scalar-relativistic r2SCAN run on isolated system of one neutral tantalum atom and one neutral thallium atom, tantalum projectile, thallium target at rest, energies in the laboratory system, classical scattering by the repulsive branch of the lowest state identified (remark: not checked against measurements) finished: Sn at 189 eV = 549 eV Å², Sn at 566 eV = 1070 eV Å², Sn at 1885 eV = 2120 eV Å², Sn at 5656 eV = 3720 eV Å²
scalar-relativistic r2SCAN run on an isolated pair of neutral As and Re atoms, lowest electronic state found, classical scattering by the repulsive part of the potential, Re striking As at rest, by laboratory energy (remark: not checked against measurements) finished: Sn at 349 eV = 671 eV Å², Sn at 1046 eV = 1290 eV Å², Sn at 3485 eV = 2430 eV Å², Sn at 10456 eV = 4110 eV Å²
scalar-relativistic r2SCAN run on isolated system of one neutral lutetium atom and one neutral platinum atom, platinum projectile, lutetium target at rest, energies in the laboratory system, classical scattering by the repulsive branch of the lowest state identified (remark: not checked against measurements) finished: Sn at 211 eV = 539 eV Å², Sn at 634 eV = 1110 eV Å², Sn at 2115 eV = 2250 eV Å², Sn at 6345 eV = 4020 eV Å²
scalar-relativistic r2SCAN run on isolated system of one neutral boron atom and one neutral magnesium atom, magnesium projectile, boron target at rest, energies in the laboratory system, classical scattering by the repulsive branch of the lowest state identified (remark: not checked against measurements) finished: Sn at 325 eV = 219 eV Å², Sn at 975 eV = 319 eV Å², Sn at 3248 eV = 411 eV Å², Sn at 9745 eV = 400 eV Å²
scalar-relativistic r2SCAN run on isolated system of one neutral copper atom and one neutral selenium atom, selenium projectile, copper target at rest, energies in the laboratory system, classical scattering by the repulsive branch of the lowest state identified (remark: not checked against measurements) finished: Sn at 224 eV = 398 eV Å², Sn at 673 eV = 770 eV Å², Sn at 2243 eV = 1440 eV Å², Sn at 6728 eV = 2200 eV Å²
scalar-relativistic r2SCAN run on isolated system of one neutral nitrogen atom and one neutral palladium atom, nitrogen projectile, palladium target at rest, energies in the laboratory system, classical scattering by the repulsive branch of the lowest state identified (remark: not checked against measurements) finished: Sn at 113 eV = 57.2 eV Å², Sn at 339 eV = 105 eV Å², Sn at 1132 eV = 179 eV Å², Sn at 3395 eV = 241 eV Å²
scalar-relativistic r2SCAN run on isolated system of one neutral germanium atom and one neutral tin atom, germanium projectile, tin target at rest, energies in the laboratory system, classical scattering by the repulsive branch of the lowest state identified (remark: not checked against measurements) finished: Sn at 161 eV = 341 eV Å², Sn at 484 eV = 663 eV Å², Sn at 1612 eV = 1240 eV Å², Sn at 4835 eV = 1950 eV Å²
scalar-relativistic r2SCAN run on isolated system of one neutral helium atom and one neutral oxygen atom, helium projectile, oxygen target at rest, energies in the laboratory system, classical scattering by the repulsive branch of the lowest state identified (remark: not checked against measurements) finished: Sn at 125 eV = 21.8 eV Å², Sn at 375 eV = 30.9 eV Å², Sn at 1250 eV = 33.2 eV Å², Sn at 3751 eV = 25.6 eV Å²